Formula, Symmetry, Theory, Remark, E_form [eV per atom], experiment
PtTe₅, Cmmm, PBEsol, -, -0.1, -
Sc₂Pd₃Al, P3̄m1, r²SCAN+D3(BJ), -, -1.0, -
Cs2MgFeH6, P-3m1, HSE06, -, -0.3, -
Ca₆GaAl, I4/mmm, r²SCAN, -, -0.2, -
WN, Pm3̄m, r²SCAN, -, -0.5, "WN (δ, WC-type, P-6m2): formation enthalpy = -0.127 eV/atom (298 K)"
Sc3GeS2, Immm, PET-OMat-S (machine-learned potential), -, -1.6, -
Mg₂Cd₂S₃Te, P3m1, PET-OMat-S (machine-learned potential), -, -0.9, -
Cr₂WMoN₄, P6̄m2, r²SCAN, -, -0.5, -
NiAg₂Cu₄, I4mm, MACE-MPA-0 (machine-learned potential), -, 0.1, -
TaNbNi, Fmmm, PBEsol, -, -0.2, -
KNa₂YBr₃Cl₃, P1, SCAN, doubtful: it includes the strain energy of another functional's geometry, -2.2, -
Co4Zn4Sn2SiGe, Imm2, MACE-MPA-0 (machine-learned potential), -, -0.1, -
MgSiO3 post-perovskite, Cmcm, PBEsol, -, -2.7, "MgSiO3 (I): formation enthalpy = -1548.9 kJ/mol (298.15 K, HF solution calorimetry)"
LaRhPdSi₂, I4̄m2, HSE06, doubtful: it includes the strain energy of another functional's geometry, -1.1, -
EuPtGe, P2₁3, MACE-MPA-0 (machine-learned potential), -, -0.9, -
ZrAuIn, P6̄2m, PET-OMat-S (machine-learned potential), -, -0.4, -
Na2TiF6, P-31m, MS1, -, -3.2, -
Ga₄Al₃P₃Sb₄, R3m, GAM, -, 0.1, -
Ba₃Ag₃Al₂CdGe₆, F222, r²SCAN, -, -0.4, -
TiV₂C₂, R3̄m, r²SCAN+D3(BJ), -, -0.8, -
Sr₈Ca, I4/mmm, BLYP, -, 0.0, -
Ni₄CuRhAl₈, Cmmm, PBEsol, -, -0.2, -
BaSrAu₂AsP, C222₁, r²SCAN, -, -1.0, -
In₂GaAl₂Sb₅, I4̄m2, PBEsol+D3, doubtful: it includes the strain energy of another functional's geometry, -0.1, -